## Y,Ti-codoped polar orthorhombic (Pca2_1) ZrO2 with Y on 6.25% and Ti on 3.12% of the cation sites and compensating vacancies on 1.56% of the O sites, zero external stress, one special quasi-random Zr29Y2TiO63 cell, domain-wall-free switching with interchange of the spacer and polar layers
LDA results
remark: not checked against measurements
switching barrier: 19.1 meV per formula unit
energy of the reversed state relative to the start, with the dopants left in place: 10.1 meV per formula unit
spontaneous polarization (half the charge switched along c): 49.7 μC/cm²

## *CHOH → *COH + *H over Cu(111)
rev-vdW-DF2 results
remark: not checked against measurements
reaction energy (each species adsorbed separately): 0.13 eV

## gaseous RuOCl2, name: dichlorooxoruthenium
B2GP-PLYP-D3(BJ)//ωB97X-D3(BJ) results
remark: not checked against measurements
anion vertical detachment energy: 3.05 eV

## α-AlF3, cobalt replacing aluminum, at the chemical-potential limit giving the lowest formation energy, Δμ(Co) = -3.39 eV, Δμ(Al) = -10.3 eV (elemental references)
r²SCAN with HSE06 band edges results
remark: not checked against measurements
formation energy with Fermi level at valence band top (charge +1): -1.59 eV
formation energy with Fermi level at valence band top (charge 0): 0.26 eV
formation energy with Fermi level at valence band top (charge -1): 5.42 eV
formation energy with Fermi level in mid gap: 0.16 eV

## Σ9 (552)/(-1-12)[1-10] asymmetric tilt grain boundary in CsCl-type NiAl
RPBE results
remark: not checked against measurements; may depend on the cell's size
grain boundary energy: 1.027 J/m²

## surface reaction MoBr* + H* → Mo* + HBr* on the Si-terminated Mo3Si(110) surface
optB88-vdW//rev-vdW-DF2 results
remark: this method puts whole depositions too far uphill
reaction energy (each species adsorbed separately): 1.82 eV

## 2H-MoS2:Nb (P63/mmc, [Nb] = 3.7×10²⁰ cm⁻³, 2% of Mo sites), ordered uncharged dopants in a bulk layered crystal, r2SCAN+rVV10-optimized lattice of the undoped material, spin-orbit effects ignored
TASK on r²SCAN+rVV10 geometries results
remark: not checked against measurements
shift of the valence band edge on doping (aligned at the host's cores): 0.046 eV
spectral weight kept by the valence band edge: 97 %
share of the valence band edge on Nb: 1.8 %
shift of the conduction band edge on doping (aligned at the host's cores): 0.015 eV
spectral weight kept by the conduction band edge: 98 %
share of the conduction band edge on Nb: 0.2 %

## (101)-oriented α-cristobalite SiO2 with a single-silanol surface concentration of 4.9 × 10¹⁴ cm⁻², Y atom (bonded to 15 C, and to O of the surface) of intact adsorbed Y(MeCp)3, coverage = 0.61/nm2
PBEsol ΔSCF on r²SCAN+rVV10 geometries results
remark: not checked against measurements; less sure for a transition metal in a compound
core-level Y 3d5/2 binding-energy shift (relative to Y bonded to 15 C in gaseous Y(MeCp)3): -0.38 eV

## atomic Cl adsorbed on hydroxylated α-Al2O3(0001), with 15.3 bridging OH per nm², adsorbate loading of 0.73 per nm²
HSE06-D3//r²SCAN+rVV10 results
remark: not checked against measurements
adsorption energy (negative if bound): -0.94 eV
adsorption energy (against half a free Cl2 molecule): 0.37 eV

## adsorbed MoO2Cl on Si-terminated Mo5Si3(110)
RPBE//rev-vdW-DF2 results
remark: the same calculation in rev-vdW-DF2 missed its lab check
adsorption energy (negative if bound): -2.45 eV
formation energy (against Mo(s), HCl(g), H2O(g) and H2(g)): -1.15 eV

## Mo, palladium–vacancy pair, lowest-energy state along the hop path
PBEsol results
remark: this method missed its lab check
relaxation volume: -7.0 Å³

## dissociation of gaseous MgI(NH2) into MgI and NH2
B2GP-PLYP-D3(BJ)//ωB97X-D3(BJ) results
remark: not checked against measurements
bond dissociation energy at 0 K: 3.44 eV

## initially bare Pd(111), after adsorbing 7.6 H per nm², 0.79 nm² cell
RPBE//r²SCAN+rVV10 results
remark: its electronic state is in doubt; r2SCAN+rVV10 missed its lab check on level shifts; r2SCAN+rVV10's magnetism here may be an artefact
work function: 5.17 eV
change in work function from the unmodified surface: 0.14 eV

## amorphous InGaZnO4 (a-InGaZnO4), O atom (bonded to 1 In, 1 Ga and 1 Zn; 2.52 Å from the defect) at interstitial H (charge +1; as a hydroxyl; nearest metals Zn at 2.3 Å, Zn at 2.3 Å, Zn at 2.5 Å, In at 2.6 Å and Ga at 2.9 Å)
r²SCAN results
remark: not checked against measurements; a learned potential made the glass; without the cell's charged background, about 0.2 eV higher per unit of positive charge; with the core hole its sign may differ
initial-state O 1s binding-energy shift (relative to its element's mean in the defect-free film): -0.03 eV
initial-state O 1s binding-energy shift (relative to the same atom without the defect): 0.14 eV

## surface reaction CH3CH(CH)CH3* → CH3CH(C)CH3* + H* on the Al-terminated γ-TiAl(110) surface
harmonic transition-state theory on RPBE//rev-vdW-DF2 results
log10 of the forward rate constant in s⁻¹ (200 °C): 9.4
log10 of the forward rate constant in s⁻¹ (300 °C): 10.1
log10 of the forward rate constant in s⁻¹ (400 °C): 10.6
log10 of the backward rate constant in s⁻¹ (300 °C, per site at unit coverages): 6.4

## a free-standing (110) film of 8 cation layers cut from monoclinic (P21/c) HfO2, with 1 × (O added as a peroxide) on each face per 38 Å² cell
r²SCAN+rVV10 results
remark: not checked against measurements
surface energy (mean of both faces, relative to the crystal and free O2 at 0 K): 1.92 J/m2
energy relative to the bulk monoclinic (P21/c) phase and free O2 at 0 K: 568.3 meV per cation
energy change from the bare film (per O added as a peroxide, taking up O2, negative if favorable): 0.054 eV
magnitude of the difference between its faces' vacuum levels: 0.00 eV
change in ionisation energy from the bare film (from the bulk band edge, mean of both faces): 0.43 eV

## gaseous GaF, name: gallium monofluoride
ωB97X-D3(BJ) results
Ga-F distance: 1.790 Å

## formation of [ZnF(H2O)5]⁺ from [Zn(H2O)6]²⁺ and F⁻ in water with loss of H2O
ωB97M-V/C-PCM//B3LYP-D4 with no outer waters results
remark: the same calculation in ωB97M-V/SMD missed its lab check
log10 of the binding constant at 25 °C: 14.9

## wurtzite AlN with Ca on 16.7% of the cation sites and Hf on 16.7% of the cation sites, (0001) film at -2% biaxial strain, one quasi-random Al32Ca8Hf8N48 cell
r²SCAN+rVV10 results
remark: this method missed its lab check
electromechanical coupling kt²: 5.9 %

## gas-phase reaction HfI4 + cyclo[NHSiH2NHSiH2] → Hf(cyclo[NSiH2NHSiH2])I3 + HI, second reactant: a molecular model of a silazane ring of two Si; surface modeled: silicon nitride
ωB97X-D3(BJ) results
remark: a structure keeps a stray imaginary mode
activation entropy at 298 K and 1 bar (from separated reactants, singlet path): -161.6 J/(mol K)
zero-point contribution to the activation enthalpy (from separated reactants, singlet path): -11.6 kJ/mol

## the aqueous equilibrium [Co(NH3)5(H2O)]³⁺ + NH3 ⇌ [Co(NH3)6]³⁺ + H2O
r²SCAN-D4/SMD//B3LYP-D4 with no outer waters results
remark: the same calculation in ωB97M-V/SMD missed its lab check; the method's mean absolute error on like measurements is 8.8 log units
log10 of the binding constant at 25 °C: 8.4

## gas-phase DEA channel Ge(OH)2 + e⁻ → Ge(OH) + OH⁻
B2GP-PLYP-D3(BJ)//ωB97X-D3(BJ) results
remark: not checked against measurements
thermochemical threshold energy at 0 K: 2.79 eV

## amorphous gallium-zinc oxide (1:1 Ga:Zn), O vacancy (charge +1; the missing O was bonded to 2 Ga and 1 Zn; nearest metals Ga at 1.6 Å, Ga at 1.8 Å, Zn at 2.5 Å, Ga at 3.0 Å and Zn at 3.3 Å)
HSE06 on r²SCAN geometries results
remark: not checked against measurements; a learned potential made the glass; this form is never the stable one in HSE06
standard deviation of the whole ESR pattern from In, Ga and H hyperfine splittings: 89.1 mT
standard deviation of the whole ESR pattern from In, Ga and H hyperfine splittings (without the nucleus that adds most): 16.3 mT
participation ratio of the spin (as a share of a cell of about 160 atoms): 0.037

## SiH3Cl(ads) → SiH3(ads) + Cl(ads) on NiSi(010) (Ni/Si termination, b < a < c)
optB88-vdW//rev-vdW-DF2 results
remark: not checked against measurements; a pose with a barely broken bond is lower
reaction energy (each species adsorbed separately): -0.55 eV